Simulation summary

## MgHfRhZn in No. 216
DFT (r2SCAN) results
CIELAB lightness L*: 67
a* (CIELAB colour): -2
b*: -14
chroma C*: 14

## TaNb14Sn in P4/mmm, 119Sn Mössbauer spectrum
DFT (r2SCAN) results
Sn isomer shift δ (vs. CaSnO3 or SnO2): 1.43 mm/s
quadrupole splitting ΔEQ of Sn: 0.06 mm/s
Vzz at the Sn nucleus: -0.70 ×10²¹ V/m²
EFG asymmetry parameter η at the Sn site: 0.00

## MnIn2Br6Cl2 in No. 12
r2SCAN+U+rVV10 results
mean net atomic charge of Mn from Bader analysis: 1.39 e
mean net atomic charge of In from Bader analysis: 1.50 e
mean net atomic charge of Br from Bader analysis: -0.52 e
mean net atomic charge of Cl from Bader analysis: -0.64 e

## ZrTiNi2 in No. 166
DFT (r2SCAN) results
intensity reflection coefficient at 450 nm: 46 %
intensity reflection coefficient at 550 nm: 52 %
intensity reflection coefficient at 633 nm: 54 %
intensity reflection coefficient at 650 nm: 54 %

## Li3Pm2SmS6 in C2/m
DFT (r2SCAN) results
electron effective mass along the a axis: 0.45 m_0
electron effective mass along the b axis: 0.45 m_0
effective electron mass along c*: 0.52 m_0

## Ba2Cu2RhO6 in No. 12
r2SCAN+U results
formation energy relative to the convex hull: 107 meV atom⁻¹
mass per unit volume: 6.39 g/cc

## Pd5CdAl4 in P4/mmm
DFT (r2SCAN) results
intensity reflection coefficient at 450 nm: 22 %
intensity reflection coefficient at 550 nm: 59 %
intensity reflection coefficient at 633 nm: 80 %
intensity reflection coefficient at 650 nm: 83 %

## CaMn2SbO4 in C2/c
r2SCAN+U results
N(EF) including spin-orbit coupling: 0.05 per eV per atom

## YBi2 in No. 140
r2SCAN+rVV10 results
mean imaginary part of the interband dielectric function from 800 to 2500 nm: 15

## La3RhPt in No. 11
DFT (r2SCAN) results
CIELAB lightness L*: 76
a* (CIELAB colour): 1
b*: 6
chroma C*: 6

## PrBr2Cl in P21/m
hybrid DFT (HSE06) results
remark: 4f levels left out
calculated energy band gap: 4.7 eV

## LiBaCeS3 in Cmcm
r2SCAN+rVV10 results
m*h,a: 19 m_0